Computed values

1. V2Mn3Ga (P-3m1): r2SCAN compression modulus 90 GPa
2. ScVO3 (Ibca): r2SCAN (remark: the magnetic order is undecided) maximum local magnetic moment 1.55 μ_B, volume magnetization μ_0M 0.42 T, FM stabilisation energy against the most favourable competing order 0.0 meV per magnetic atom